DFT results

| Formula | Space group | Functional | Result |
|---|---|---|---|
| Ag2 Pd7 Y3 | R-3m, no. 166 | r²SCAN | imaginary part of the interband dielectric function at 0.5 eV 87; imaginary part of the interband dielectric function at 0.75 eV 57; imaginary part of the interband dielectric function at 1 eV 43; imaginary part of the interband dielectric function at 1.25 eV 34; imaginary part of the interband dielectric function at 1.5 eV 29; imaginary part of the interband dielectric function at 2 eV 20 |
| Al1 Hf2 Ir3 | P6_3/mmc, no. 194 | r²SCAN | imaginary part of the interband dielectric function at 3 eV 17; imaginary part of the interband dielectric function at 5 eV 9.0 |
| Fe4 Zn8 Zr1 | I4/mmm, no. 139 | r²SCAN | imaginary part of the interband dielectric function at 0.5 eV 54; imaginary part of the interband dielectric function at 0.75 eV 44; imaginary part of the interband dielectric function at 1 eV 36; imaginary part of the interband dielectric function at 1.25 eV 30; imaginary part of the interband dielectric function at 1.5 eV 28; imaginary part of the interband dielectric function at 2 eV 20 |
| Au1 Cu4 Zn1 | P2_1/m, no. 11 | r²SCAN | imaginary part of the interband dielectric function at 0.5 eV 58; imaginary part of the interband dielectric function at 0.75 eV 21; imaginary part of the interband dielectric function at 1 eV 15; imaginary part of the interband dielectric function at 1.25 eV 19; imaginary part of the interband dielectric function at 1.5 eV 19; imaginary part of the interband dielectric function at 2 eV 8.5 |
| In6 Pt4 Y1 | I-42m, no. 121 | r²SCAN | imaginary part of the interband dielectric function at 3 eV 18; imaginary part of the interband dielectric function at 5 eV 6.8 |
| B1 Rh6 Si1 Y2 | Fm-3m, no. 225 | r²SCAN | imaginary part of the interband dielectric function at 3 eV 12; imaginary part of the interband dielectric function at 5 eV 6.6 |
| body-centered cubic Pb | - | r²SCAN | imaginary part of the interband dielectric function at 3 eV 15; imaginary part of the interband dielectric function at 5 eV 1.5 |
| Ag2 Sr1 Zn9 | R-3m, no. 166 | r²SCAN | imaginary part of the interband dielectric function at 0.5 eV 89; imaginary part of the interband dielectric function at 0.75 eV 73; imaginary part of the interband dielectric function at 1 eV 68; imaginary part of the interband dielectric function at 1.25 eV 45; imaginary part of the interband dielectric function at 1.5 eV 39; imaginary part of the interband dielectric function at 2 eV 30 |